First-principles data

Formula; Space group; System; Method; Remark; 3D migration energy barrier Em without zero-point correction [eV]; ZPE-corrected 3D migration barrier (ZPE from r2SCAN) [eV]
AlRh; Pm-3m, cubic; interstitial F (F_i) diffusion; RPBE on rescaled r2SCAN geometries; not checked against measurements; 0.48; 0.48